Computed values

PET-MAD-S 1.6 (machine-learned potential) predicts that V4PdSi5 (P4/mmm) has a formation energy from the elements of -0.24 eV/atom.
vdW-DF-cx gives HfTi2S6 (P-31m) (-0.5% biaxial strain in the (0001) plane) a lowest optical-branch frequency at the BZ center (negative for an imaginary mode) of 72.23 cm^-1.